Compound & Space group & System & Method & Remark & Result \\
\hline
B1 magnesium oxide & - & cadmium-on-magnesium substitution (Cd(Mg)), charge +1, spin 1/2, about D2h symmetry, nucleus: O with 6 Mg at 2.09 to 2.12 Å, 2.94 Å from the atom with the most spin, mean of 4 alike & HSE & - & ¹⁷O isotropic hyperfine coupling constant -0.64 MHz; ¹⁷O dipolar hyperfine coupling T (A∥ = a_iso + 2T) -1.69 MHz; nuclear quadrupole coupling constant of ¹⁷O 0.16 MHz; EFG asymmetry parameter η 0.89; local spin population from Voronoi analysis 0.009 electrons; p-orbital spin population in the atom's PAW sphere 0.008 electrons \\
zircon-type hafnium silicate & - & nitrogen-on-oxygen substitution next to a nitrogen-on-oxygen substitution (N(O)–N(O)), charge +1, spin 1/2, about C1 symmetry, nucleus: Si with 3 O at 1.60 to 1.61 Å and 1 N at 1.78 Å, 1.78 Å from the atom with the most spin & DD-PBE0 on HSE06 geometries & a lower, rearranged state exists; the isotropic part lacks core polarization & ²⁹Si a_iso 22.4 MHz; axial component b of the ²⁹Si hyperfine tensor (A∥ = a + 2b) -0.69 MHz \\
amorphous In-Ga oxide (In:Ga = 1:5) & - & O atom (bonded to 1 In and 2 Ga; 3.80 Å from the defect) at interstitial H (charge +1; as a hydroxyl; nearest metals Ga at 2.2 Å, Ga at 2.5 Å, In at 2.6 Å, Ga at 2.8 Å and Ga at 3.0 Å) & LAK on r²SCAN geometries & such values missed their lab check; a learned potential made the glass & ¹⁷O quadrupolar coupling constant C_Q 6.54 MHz \\
wurtzite Al0.67Sc0.33N(0001) capacitor with short-circuited W(110) electrodes & - & 8 cation planes thick, ordered alloy with zigzag chains of the rarer cation, bcc W strained to fit the film, abrupt single-domain model, with 2/3 N added for each outermost cation at its top interface, polarized away from the top interface & PBEsol on r²SCAN+rVV10 geometries & the same calculation in HSE06 missed its lab check; an electrode reconstructed & EC − EF at the interface that the polarisation points away from 1.59 eV; electron Schottky barrier height with polarization pointing toward the interface 1.16 eV; depth of the valence-band maximum below the electrode Fermi level (P away from the interface) 1.17 eV; hole barrier height for polarization directed toward the interface 1.61 eV \\
PH3 on an initially clean (100) surface of NiO & - & not dissociated, surface concentration 0.73E14 cm-2 & r²SCAN+rVV10 & no Hubbard U & surface distortion energy 0.11 eV; deformation energy of the adsorbate 0.03 eV; adsorbate-slab interaction energy, excluding deformation energies -0.96 eV; non-local van der Waals contribution to the adsorption energy -0.19 eV; change in zero-point energy upon adsorption 0.07 eV; highest harmonic wavenumber of the adsorbate 2428 cm^-1 \\
amorphous In-Ga-Zn-O (In:Ga:Zn = 3:1:2) & - & O atom (bonded to 2 In and 1 Zn; to 3 In and 1 Zn without the defect; 2.73 Å from the defect) at an O vacancy with one H 4.4 Å away (charge -1; as H on metal; the missing O was bonded to 3 In; the metals nearest to the vacant site are In at 1.5 Å, In at 2.2 Å, Ga at 2.5 Å, In at 2.7 Å and In at 3.5 Å) & HSE06 on r²SCAN geometries & such values missed their lab check; a learned potential made the glass; it may ionize in a larger cell; metals trap two of the electrons, and in HSE06 such forms are almost never as stable as charge +1; includes a lasting rearrangement of the glass & ¹⁷O quadrupolar coupling constant C_Q 1.59 MHz \\
clean α-Al2O3(0001) & - & ligand transfer O* + COF2 → O-COF* + F*, which hands F to a top Al atom (originally bonded to 3 O), 1.37 nm² surface cell & HSE06-D3(BJ)//r²SCAN+rVV10 & not checked against measurements & initial-state adsorption energy E_ads (negative values indicate binding) -1.20 eV; ΔE from the separated reactants to the product -2.09 eV; minimum ΔE_rxn over the sites sampled (separated reactants → product) -2.65 eV \\
(2×1) phase of H-covered Ge(001) & - & reaction Ga(CH3)3(g) + H* → Ga(CH3)2* + CH4(g) (exchange with a surface group; the two bonds swap partners) at a surface Sn atom next to Ge, 2.56 nm² surface cell & r²SCAN+rVV10 & - & transition-state interatomic distance of the Ga–Sn bond made in the reaction 2.92 angstrom; transition-state interatomic distance of the C–H bond made in the reaction 1.61 angstrom; transition-state interatomic distance of the Ga–C bond broken in the reaction 2.15 angstrom; transition-state interatomic distance of the Sn–H bond broken in the reaction 2.07 angstrom; minimum possible magnitude of the imaginary frequency at the saddle point 993 cm^-1 \\
wurtzite aluminum nitride & - & tungsten-on-aluminum substitution (W(Al)), charge state +2, 1 unpaired electron, free-carrier scattering neglected, defect concentration 1×10²⁰ cm⁻³, directionally averaged & HSE06 (partly with r²SCAN force constants) + T-matrix and Boltzmann transport & the same calculation in r2SCAN missed its lab check on dopants that give free carriers; the defect's scattering is probably a little low; leaves out scattering by the defect's spin or reorientation; from a small supercell, whose images affect the defect strongly; the force constants are rough & lattice thermal conductivity reduction at 300 K 73 %; 300 K thermal resistivity rise due to defects 8.1 m K/kW \\
interstitial F in amorphous In-Zn oxide (In:Zn = 5:1) & - & mean over sites & DD-PBE0 + transition-state theory with r²SCAN prefactors & a learned potential made the glass; not checked against measurements; a lower hop is often missed; one hop doesn't show how mobile it is & log₁₀(k/s⁻¹) for the lowest-barrier F hop to another site, q = -1, 100 °C -0.5; log₁₀(k/s⁻¹) for the lowest-barrier F hop to another site, q = -1, 250 °C 3.3; log₁₀(k/s⁻¹) for the lowest-barrier F hop to another site, q = -1, 400 °C 5.5 \\
β-ZrF4(-111) & - & ligand transfer F* + Zn(CH3)2 → CH3* + ZnF(CH3), which hands CH3 to a top Zr atom (originally bonded to 6 F), 1.80 nm² cell & ωB97M-V//r²SCAN+rVV10 & r2SCAN+rVV10 missed its lab check on barriers & activation barrier relative to the adsorbed state 0.71 eV; transition-state energy vs. reactants at infinite separation 0.18 eV; reverse barrier height referenced to the adsorbed products 0.09 eV; overall barrier including desorption (largest rise from any state to a later one) 1.87 eV \\
monoclinic zirconia & P21/c & magnesium-on-zirconium substitution next to a scandium-on-zirconium substitution (Mg(Zr)–Sc(Zr)), defect charge of -1 & r²SCAN & - & Bader charge of one O atom 1.2 Å from the defect center -1.38 e; Bader charge of one O atom 1.8 Å from the defect center -0.74 e; Bader charge of one O atom 2.4 Å from the defect center -1.31 e; Bader charge of one O atom 2.7 Å from the defect center -1.38 e; Bader charge of one O atom 2.9 Å from the defect center -1.35 e; Bader charge of one O atom 3.0 Å from the defect center -1.38 e \\
4H-silicon carbide & - & chlorine-on-carbon substitution next to a nitrogen-on-carbon substitution (Cl(C)–N(C)), 4H polytype, charge +1, spin 1/2, on the hexagonal site of C and the hexagonal site of C, about C1 symmetry, nucleus: C with 4 Si at 1.87 to 1.89 Å, 4.36 Å from the atom with the most spin & r²SCAN on HSE06 geometries & - & local spin population from Voronoi analysis 0.013 electrons \\
initially bare Al(110), then modified (added Br: 2.2 per nm²) & - & recoil ejection of Br from the surface, kick along the outward normal to the Br atom, which has 1 Br-Al bond to the surface and is outermost, 0.90 nm² cell at 0 K & r²SCAN & this method missed its lab check on differences between elements' cohesive energies & energy cost of removing a neutral bromine atom with all atomic positions fixed 3.33 eV \\
diamond cubic Si & Fd-3m & S on Si's site next to interstitial N, charge 0, spin 1/2, about Cs symmetry, nucleus: Si with 4 Si at 2.36 to 2.37 Å, 5.91 Å from the atom with the most spin, mean of 2 alike & PBEsol on HSE06 geometries & the cell is far too small for this state; the isotropic part lacks core polarization & ²⁹Si a_iso -20.6 MHz; axial component b of the ²⁹Si hyperfine tensor (A∥ = a + 2b) -0.48 MHz \\
LaF3(0001) & - & ligand transfer F* + B(OCH3)3 → OCH3* + BF(OCH3)2, which hands OCH3 to a top La atom (originally bonded to 9 F), 1.33 nm² cell & r²SCAN+rVV10 & not checked against measurements & initial-state adsorption energy E_ads (negative values indicate binding) -1.22 eV; reaction energy from the separated reactants to the adsorbed products, before desorption -0.76 eV \\
Mn at the coincidence interface of Rh(111) with N-terminated WC-type TaN(0001) & - & one solute atom per 1.00 nm², matched at 16:13 surface cells, rotated by 13.9°, TaN strained by 1.5% and 1.5% & r²SCAN & not checked against measurements; an idealized interface, with no sites tried inside the TaN; the host has moments that may be an artifact; the fracture surfaces are metastable & free-surface segregation energy of a solute from a substitutional site in bulk Rh to the Rh fracture surface (negative if bound) -0.27 eV \\
a single Pd adatom at a B step (with a triangular microfacet) of Au(111) & - & - & transition-state theory on RPBE with r²SCAN+rVV10's prefactor & the same calculation in r2SCAN+rVV10 missed its lab check on barriers & edge-diffusion jump rate per path along the base of the step at 25 °C 3.9e+06 s⁻¹; edge-diffusion jump rate per path along the base of the step at 100 °C 5.5e+07 s⁻¹; edge-diffusion jump rate per path along the base of the step at 250 °C 1.1e+09 s⁻¹; edge-diffusion jump rate per path along the base of the step at 400 °C 6e+09 s⁻¹ \\
Ge(100)-(2×1), with one H on each dimer atom & - & reaction Ge-H* + ZrCp(NMe2)3 → Ge-Zr(C5H5)(NMe2)2* + HNMe2 (ligand exchange on a hydrogen-ended surface), 1.28 nm² cell & ωB97M-V//r²SCAN+rVV10 & not checked against measurements; a lower path may exist & activation barrier relative to the adsorbed state 0.44 eV; saddle-point energy relative to the separated reactants -0.36 eV; Eb,rev referenced to the adsorbed products 0.98 eV; overall energy barrier including desorption (largest rise from any state to a later one) 0.61 eV \\
orthorhombic antimony selenide & - & magnesium interstitial defect (Mg(i)), chemical potentials referenced to the elemental phases & HSE & a lower state may be missing; not checked against measurements & E_form (EF at midgap) -1.43 eV; energetically most favorable charge state, Fermi level halfway between VBM and CBM 2 e; formation energy E_f of the defect with charge +2 for a Fermi level at the top of the valence band -2.87 eV \\
clean tantalum (110) surface & - & reaction NMe2* + H* → HNMe2 (ligand's removal by adsorbed hydrogen; following HNMe2 → NMe2* + H*), 1.23 nm² surface cell & r²SCAN+rVV10 & not checked against measurements & forward reaction barrier, Ea,fwd 1.99 eV; Eb,rev referenced to the adsorbed products 0.72 eV; overall energy barrier including desorption (largest rise from any state to a later one) 2.71 eV \\
near-interface V_Si at SiO2/relaxed Si0.25Ge0.75(001) & - & 8.0 Å from interface 1 on the Si0.25Ge0.75 side, at a site with 3 Ge and 1 Si nearest neighbours & r²SCAN & one site in one model; includes a wider rearrangement of the stack; not converged with the cell's size; the same calculation in HSE06 missed its lab check & disproportionation energy U_eff for 2 D^q → D^(q+1) + D^(q−1), q = -1 0.19 eV; disproportionation energy U_eff for 2 D^q → D^(q+1) + D^(q−1), q = -2 0.44 eV; disproportionation energy U_eff for 2 D^q → D^(q+1) + D^(q−1), q = -3 0.31 eV \\
F-43m InSb host with tellurium incorporated at 1.56% of the antimony lattice positions (2.3×10²⁰ cm⁻³) & - & periodic impurity array (q = 0), undoped r2SCAN+rVV10 latt. params., w/o SOC & LAK on r²SCAN geometries & the same calculation in HSE06 missed its lab check; the sampled k-points may miss some valleys & shift of the absorption edge to higher energy in the dopant-free host with the same number of extra electrons in jellium 0.806 eV; m*_opt (undoped host + jellium, same electron concentration) 0.165 m₀; bare plasma energy of the jellium-doped host at the same electron density 1.37 eV \\
a single Zr adatom on Mo(100) & - & - & transition-state theory on r²SCAN+rVV10 with PBEsol's prefactor & this method missed its lab check on barriers; the slab's magnetism may be an artefact & adatom hop rate per path along the easy diffusion direction at 25 °C 2.3 s⁻¹; adatom hop rate per path along the easy diffusion direction at 100 °C 620 s⁻¹; adatom hop rate per path along the easy diffusion direction at 250 °C 370000 s⁻¹; adatom hop rate per path along the easy diffusion direction at 400 °C 1.3e+07 s⁻¹ \\
an α-In2Se3-type monolayer of GaInSeTe2 (Te-Ga-Se-In-Te from the bottom) & - & the polar form is the one with its fourfold metal below, in the reversed form with its fourfold metal above, on the polar form's lattice & HSE06 on r²SCAN+rVV10 geometries & not checked against measurements; the reversed form is unstable & energy difference ΔE with respect to the polar phase 500.10 meV per 5-atom cell; out-of-plane electrostatic potential difference Δφ, vacuum above minus below 0.871 V \\
single hafnium atom on the (100) face of iron & - & - & transition-state theory on r²SCAN+rVV10 with RPBE's prefactor & this method missed its lab check on barriers & adatom hop rate per path along the easy diffusion direction at 25 °C 100000 s⁻¹; adatom hop rate per path along the easy diffusion direction at 100 °C 2.8e+06 s⁻¹; adatom hop rate per path along the easy diffusion direction at 250 °C 1.3e+08 s⁻¹; adatom hop rate per path along the easy diffusion direction at 400 °C 1e+09 s⁻¹ \\
AbC/BcA-stacked PtSSe over PtS2 (S, Pt and Se planes from the bottom up) & - & bottom-up stacking notation, uppercase anions, strained into a commensurate 1×1 cell & LDA & not checked against measurements & valence-band maximum (VBM) vs. vacuum above the slab -5.277 eV; conduction band edge Ec relative to the vacuum level on the upper side -4.421 eV \\
bare (111) surface of cubic bixbyite In2O3 & - & etch step CH2F2(g) → CH2F (on 1 O) + F (on 2 In) (CH2F2 breaking its C-F bond), 1.78 nm² surface cell & RPBE//r²SCAN+rVV10 & not checked against measurements & binding energy of the reactant to the surface (negative if bound) -0.01 eV; reaction energy ΔEr (product relative to isolated reactants) -1.26 eV \\
one HCl molecule on free-standing monolayer h-BN with a 13-atom hole (the three rings about one B) whose 9 rim atoms each carry one H & - & - & r²SCAN+rVV10 & r2SCAN+rVV10 missed its lab check on the few such cases measured; only a gas that has settled in a well meets a barrier & saddle-point energy for passage through the sheet, referenced to the gas phase -0.188 eV \\
reaction Si2Cl6* → 2 SiCl3* on Co/Si-terminated CoSi(100) precovered with 20.5 Co per nm² & - & surface cell area 1.17 nm² & optB88-vdW//rev-vdW-DF2 & the same calculation in rev-vdW-DF2 missed its lab check on clean surfaces' barriers; it may split as it lands; the path may rise further; only an estimate, as no saddle converged; further bonds break past the saddle & activation energy from the adsorbed reactant 0.01 eV \\
ferroelectric t-PbZr0.5Ti0.5O3(001) (P4mm) between (001)-oriented chromium plates with no voltage across them & - & 16 cation planes thick, ending in (Zr,Ti)O2 below and PbO above, ordered alloy, bcc Cr strained to fit the film, abrupt single-domain model, polarized toward the top interface, at the interface that the polarization points away from & r²SCAN+rVV10 & not checked against measurements & d(outermost film cations–first electrode plane) 2.26 angstrom; out-of-plane buckling of the electrode's atomic layer adjacent to the film 0.02 angstrom; net charge of the nearer electrode half by Bader partitioning, normalised to interface area 3.68 e/nm²; mean O Bader charge (outermost O sites of the film) -1.26 e; max. height of film O above the film's terminating cation layer 0.39 angstrom \\
cobalt disilicide (CoSi2) & Fm-3m & decohesion at a (111) layer of interstitial carbon atoms, C1 fluorite type, C density 2.05 nm⁻² (1/4 planar primitive cells), cell kept neutral, split between atomic planes 1.53 Å apart, Si as the outermost layer on each side & r²SCAN & - & unrelaxed separation energy at an opening displacement of 0.25 Å 0.381 J/m²; unrelaxed separation energy at an opening displacement of 0.45 Å 0.944 J/m²; unrelaxed separation energy at an opening displacement of 0.65 Å 1.516 J/m²; unrelaxed separation energy at an opening displacement of 0.9 Å 2.124 J/m²; unrelaxed separation energy at an opening displacement of 1.4 Å 2.845 J/m²; unrelaxed separation energy at an opening displacement of 2.2 Å 3.159 J/m² \\